Q: What does rev-vdW-DF2 give for MoF2 on Mo(111) (remark: this method missed its lab check)?
A: The E_form (ref. Mo(s), HF(g), H2(g)) is -3.16 eV.

Task: estimate the r²SCAN+rVV10//rev-vdW-DF2 result for CH3CNHCH on Rh(111) (remark: the same calculation in rev-vdW-DF2 missed its lab check; the slab's lower magnetic state isn't used).
Answer: reaction energy to form it from the gases CH4, NH3 and H2 2.73 eV

Q: What does r²SCAN+rVV10//rev-vdW-DF2 give for SiH2N(CH3)2 adsorbed on Ru/Si-terminated CsCl-type RuSi(110) (remark: the same calculation in rev-vdW-DF2 missed its lab check)?
A: The energy of formation from CH4(g), NH3(g), SiH4(g) and H2(g) is -0.22 eV.

Q: What does RPBE give for an iridium adatom on the (110) face of fcc iridium (larger simulation cell, 160 sites, ideal bulk termination) (remark: not checked against measurements)?
A: The formation energy, with the bulk as the reference state is 0.61 eV.